First-principles data

According to r2SCAN+D3(BJ), Pd-site Ga (Ga_Pd) in In7Pd3 (#229) (site fraction 1/12) (remark: doubtful: it includes the strain energy of another functional's geometry) has a substitution energy of 1.81 eV. According to BEEF-vdW, O-site N (N_O) (site 6 of 8) in Hf2O8TiW (#6) (site fraction 1/16) (remark: doubtful: it includes the strain energy of another functional's geometry) has a substitution energy of 2.16 eV. According to optB88-vdW, W substituting for Nb in NbVSb4 (Cm) (1 in 6) (remark: doubtful: it includes the strain energy of another functional's geometry) has a substitution energy of 1.61 eV. According to DFT-PBEsol, Pt-site Pd (Pd_Pt) in Al3NiPt2 (#115) (site fraction 1/8) has a substitution energy of 0.72 eV. According to r2SCAN+D3(BJ), Sc substituting for Zn in stannite Cu2ZnSiTe4 (I-42m) (1 in 5) (remark: doubtful) has a substitution energy of -0.73 eV. At the MS1 level, Ge substituting for Al (site 5 of 6) in Al3N2P (Cm) (1 in 36) (remark: doubtful: it includes the strain energy of another functional's geometry) shows a substitution energy of 2.96 eV. According to PET-MAD-S 1.6 (machine-learned potential), Nb-site Zn (Zn_Nb) in Au2Nb (#191) (site fraction 1/9) has a substitution energy of 0.77 eV. According to DFT-r2SCAN, Al-site Zn (Zn_Al) in L21 AlCo2Fe (site fraction 1/8) has a substitution energy of 1.49 eV. According to DFT-r2SCAN, Zn substituting for Al in CdAl2Te4 (P-42m) (1 in 8) has a substitution energy of 0.98 eV. At the DFT-HSE06 level, Zn-site Al (Al_Zn) (site 2 of 3) in Ca2PdPt3Zn4 (#21) (site fraction 1/12) shows a substitution energy of -0.87 eV. According to MACE-MPA-0 (machine-learned potential), Zn-site Ag (Ag_Zn) (next to 4 Ca and 4 La) in CaLa2Zn3 (#123) (site fraction 1/12) has a substitution energy of -0.05 eV. According to OFR2, Ge-site Si (Si_Ge) (next to 6 Pd and 3 Sc) in GePdSc (#157) (site fraction 1/9) (remark: doubtful: it includes the strain energy of another functional's geometry) has a substitution energy of -0.28 eV. According to SevenNet-0 (machine-learned potential), N-site P (P_N) (site 2 of 7) in AlN7Sc5Y (#8) (site fraction 1/14) has a substitution energy of 1.66 eV. At the DFT-PBEsol level, Al-site Sn (Sn_Al) (site 1 of 4) in Al3Cu (#166) (site fraction 1/24) shows a substitution energy of 0.82 eV. According to DFT-PBEsol, Pd-site Pb (Pb_Pd) in antiperovskite copper palladium nitride (site fraction 1/8) has a substitution energy of 2.04 eV. At the DFT-HSE06 level, Cu-site Au (Au_Cu) (next to 3 Ca and 6 Mg) in CaCuMg (#157) (site fraction 1/18) shows a substitution energy of -1.46 eV.